crystal	space group	theory	wavelength (dip in reflectance) [nm]	reflectance (dip in reflectance) [%]
PdPt2Sn4	R-3m	r2SCAN	540	53
Ca3Y2ScSe6	C2/m	r2SCAN	530	6